DFT results

We ran HSE06 hybrid DFT on BiKCl4 in C2/c and found that its calculated smallest valence-to-conduction band separation at the same k-point is 4.84 eV, its calculated energy gap including spin-orbit interaction is 3.65 eV and its calculated direct band gap with SOC is 3.71 eV.
When NaHgSb in P63mc is calculated with r2SCAN+rVV10, the CIELAB lightness is 77, the CIELAB a* is -1, the colour coordinate b* is -4 and the CIELAB chroma is 4.
When CuPt6Pd5 in Immm is calculated with r2SCAN meta-GGA, the absorption cross section per unit volume of a small sphere in water from 400 to 700 nm is 12 μm²/μm³ and the absorption cross section per unit volume of a small sphere in water from 700 to 1350 nm is 2.2 μm²/μm³.
When Ga2Mg4Ba in Cmmm is calculated with r2SCAN meta-GGA, the cell volume per atom is 24.9 Å³ per atom.
We ran r2SCAN meta-GGA on Ca4Cu5Sn3 in Cm and found that its number of 3d electrons per copper atom in filled states is 9.8, its DOS-weighted average of E − E_F over occupied Cu 3d states is -2.98 eV, its number of 5s electrons per tin atom in filled states is 1.6, its DOS-weighted average of E − E_F over occupied Sn 5s states is -7.64 eV, its number of 5p electrons per tin atom in filled states is 3.8 and its DOS-weighted average of E − E_F over occupied Sn 5p states is -2.54 eV.
When Cu2GeTe2S in Imm2 is calculated with r2SCAN meta-GGA (remark: metallic, and in good metals electrons carry most of the heat), the Pugh's ductility index (B/G) is 2.35, the longitudinal speed of sound is 4.11 km s⁻¹, the sound velocity v_T (shear mode) is 2.14 km s⁻¹, the Debye-averaged speed of sound is 2.40 km s⁻¹, the θ_D is 248 K and the minimum lattice thermal conductivity κ_min is 0.57 W/m·K.
We ran r2SCAN meta-GGA on PdRh2Ca8 in Cm and found that its product of resistivity and electron mean free path along the least favourable axis is 33.3 ×10⁻¹⁶ Ω m².
We ran r2SCAN meta-GGA on NbS in P-6m2 and found that its number of 4d electrons per niobium atom in filled states is 4.4, its DOS-weighted average of E − E_F over occupied Nb 4d states is -3.65 eV, its number of 3p electrons per sulfur atom in filled states is 4.3 and its DOS-weighted average of E − E_F over occupied S 3p states is -6.41 eV.
When Ru3Zr7 in P63mc is calculated with r2SCAN meta-GGA, the product of resistivity and electron mean free path along the least favourable axis is 25.9 ×10⁻¹⁶ Ω m².
We ran HSE06 hybrid DFT on Nb4Ba3O12 in Im-3m and found that its calculated band gap E_g is 0.00 eV.
When C30H32N2 in P-1 is calculated with r2SCAN+rVV10, the mean Bader atomic volume of carbon is 10.4 Å^3, the mean Bader atomic volume of hydrogen is 6.9 Å^3 and the mean Bader atomic volume of nitrogen is 11.7 Å^3.
We ran r2SCAN + SOC on Fe2ZrSi in Fm-3m and found that its VB split-off energy is 0.035 eV, its spin-orbit-induced spin splitting in the valence band is 0.00 meV, its linear spin-splitting coefficient for holes is 0.00 eV Å, its conduction band spin-splitting energy is 0.00 meV and its conduction-band spin-splitting coefficient α is 0.00 eV Å.